{"formula": "Y₄Zn₃Al", "sg": "R3̄m, #166", "xc": "PBEsol", "density of states N(E) averaged over approximately EF ± 0.4 eV [states/eV per atom]": 0.808, "isotropic shear modulus μ (Hill approximation) [GPa]": 38.66, "aggregate Young's modulus Y (VRH) [GPa]": 97.28, "C11 [GPa]": 128.0, "C12 [GPa]": 42.28, "C13 [GPa]": 30.35}
{"formula": "HfZr₂TaSe₈", "sg": "P2/m, #10", "xc": "r2SCAN", "density of states N(E) averaged over approximately EF ± 0.4 eV [states/eV per atom]": 0.293}
{"formula": "Mg₃NbFe₈", "sg": "Cm, #8", "case": "Pt incorporated on the Fe sublattice (Pt_Fe) (site 3 of 4), 1 in 24", "xc": "r2SCAN+rVV10", "density of states N(E) averaged over approximately EF ± 0.4 eV [states/eV per atom]": 0.667, "DOS spin polarization near EF [%]": -34.87, "total spin magnetic moment of the cell [μ_B]": 51.26, "maximum site-projected spin moment [μ_B]": 2.719}
{"formula": "Sc₁₀Ge₃Te₃", "sg": "P6̄2m, #189", "xc": "rMS-RPBEl", "density of states N(E) averaged over approximately EF ± 0.4 eV [states/eV per atom]": 0.759}
{"formula": "D019 Fe₃Sn", "sg": "P6₃/mmc, #194", "case": "Si incorporated on the Sn sublattice (Si_Sn), 25% Si", "xc": "BEEF-vdW", "density of states N(E) averaged over approximately EF ± 0.4 eV [states/eV per atom]": 0.718, "DOS spin polarization near EF [%]": -26.66, "total spin magnetic moment of the cell [μ_B]": 27.6, "maximum site-projected spin moment [μ_B]": 2.390}
{"formula": "2H-TaS₂", "case": "Sn incorporated on the S sublattice (Sn_S), 2.78% Sn", "xc": "HSE06+D3(BJ)", "remark": "doubtful: the cell isn't fully relaxed", "density of states N(E) averaged over approximately EF ± 0.4 eV [states/eV per atom]": 0.361}
{"formula": "Ca₂Pt₇ZnP₃", "sg": "I4̄m2, #119", "case": "Pd incorporated on the Pt sublattice (Pd_Pt) (site 1 of 4), 1 in 14", "xc": "PBEsol", "density of states N(E) averaged over approximately EF ± 0.4 eV [states/eV per atom]": 0.323}
{"formula": "L12 MnNi₃", "case": "Ir incorporated on the Ni sublattice (Ir_Ni), 1 in 24", "xc": "r2SCAN", "density of states N(E) averaged over approximately EF ± 0.4 eV [states/eV per atom]": 0.692, "DOS spin polarization near EF [%]": -18.75, "total spin magnetic moment of the cell [μ_B]": 43.54, "maximum site-projected spin moment [μ_B]": 3.624}
{"formula": "ordered HfSe₁.₅Te₀.₅", "sg": "P3m1, #156", "case": "As incorporated on the Te sublattice (As_Te) (site 1 of 2), 1 in 8", "xc": "r2SCAN+D3(BJ)", "density of states N(E) averaged over approximately EF ± 0.4 eV [states/eV per atom]": 0.128}
{"formula": "ordered Hf₀.₇₅Ti₀.₂₅N", "sg": "P4/mmm, #123", "case": "C incorporated on the N sublattice (C_N) (next to 2 Hf and 4 Ti), 1 in 16", "xc": "r2SCAN", "density of states N(E) averaged over approximately EF ± 0.4 eV [states/eV per atom]": 0.327}
{"formula": "ordered Hf₀.₅Ti₀.₅Ag₅", "sg": "I4/mmm, #139", "xc": "r2SCAN", "density of states N(E) averaged over approximately EF ± 0.4 eV [states/eV per atom]": 0.550, "HfAg₅–TiAg₅ mixing energy (P4/mmm endmembers as reference) [meV per atom]": -2.690}
{"formula": "Pd₁₆Se₇", "sg": "I4̄3m, #217", "case": "Mn incorporated on the Pd sublattice (Mn_Pd) (6-fold site), 1 in 32", "xc": "PBEsol", "density of states N(E) averaged over approximately EF ± 0.4 eV [states/eV per atom]": 0.545, "DOS spin polarization near EF [%]": 2.20, "total spin magnetic moment of the cell [μ_B]": 4.557, "maximum site-projected spin moment [μ_B]": 3.971}